Simulation summary

β-PdBi (+0.5% uniaxial strain along [100]) was studied in LAK, where its density of states within about 0.4 eV of the Fermi level equals 0.443 states/eV per atom.